Computed values

When hexagonal LaNi4B(10-13) surface [P6/mmm] (NM calculation) is calculated with r²SCAN, the E_surf is 1.81 J/m².
We ran r²SCAN on tetragonal Hf2ReIr(211) surface [P4/mmm] and found that its E_surf is 2.83 J/m².
We ran r²SCAN on triclinic Li4CaMg2Si2N6(1-10) surface [P-1] and found that its E_surf is 1.11 J/m².
When tetragonal Sc5Pd4Pt5ZnSn4(130) surface [I-4] is calculated with r²SCAN, the E_surf is 1.35 J/m².
When the (11-28) surface of LiCa2AsSe [P63/mmc] is calculated with r2SCAN+rVV10, the E_surf is 0.88 J/m².
We ran r²SCAN on tetragonal Pd2GaSn3(112) surface [I-42d] and found that its E_surf is 0.63 J/m².
When the (112) surface of Zr15GeO32 [I-42m] is calculated with r²SCAN, the E_surf is 1.26 J/m².
When C14 Laves phase Mg2Cu3Si(21-30) surface is calculated with r²SCAN, the E_surf is 1.52 J/m².
When rhombohedral Al2SbAs(01-18) surface [R3m] is calculated with r2SCAN+rVV10, the E_surf is 0.81 J/m².
When the (011) surface of V4O7 [P-1] is calculated with r²SCAN, the E_surf is 1.06 J/m².
When the (110) surface of PdPtSb2Se2 [Pca21] is calculated with r2SCAN+rVV10, the E_surf is 0.72 J/m².
When the (100) surface of Rb2ZnSiO4 [I-4] is calculated with r2SCAN+rVV10, the E_surf is 0.80 J/m².
We ran r²SCAN on the (201) surface of La3NiBi [Pnma] and found that its E_surf is 0.78 J/m².
We ran r²SCAN on orthorhombic SmNi4Si(110) surface [Cmmm] (NM calculation) and found that its E_surf is 1.88 J/m².
We ran r²SCAN on monoclinic Na3PtO4(011) surface [P2/c] and found that its E_surf is 0.93 J/m².
We ran r²SCAN on the (101) surface of LiMnPd14S16 [C2] and found that its E_surf is 0.79 J/m².
We ran r2SCAN+rVV10 on monoclinic Ti5Fe2Ru8Sn2Si3(11-1) surface [C2/m] (NM calculation) and found that its E_surf is 2.97 J/m².
We ran r²SCAN on arsenopyrite-type CoSb2(110) surface (NM calculation) and found that its E_surf is 1.06 J/m².
When the (100) surface of Bi2In3S7 [Cmc21] is calculated with r2SCAN+rVV10, the E_surf is 0.25 J/m².
We ran r²SCAN on tetragonal Sr2GaNbO6(103) surface [I4/m] and found that its E_surf is 1.31 J/m².
When the (001) surface plane of triclinic Cu9O8(O2) [P-1] is calculated with r2SCAN+U+rVV10, the E_surf is 0.50 J/m².
We ran r²SCAN on the (100) surface of alpha-Sr2V2O7 [P-1] and found that its E_surf is 0.50 J/m².
When monoclinic Ra6AgS5(114) surface [P21/m] is calculated with r2SCAN+rVV10, the E_surf is 0.43 J/m².
We ran r²SCAN on monoclinic Mg3Zn5Hf4O16(010) surface [P2] and found that its E_surf is 1.49 J/m².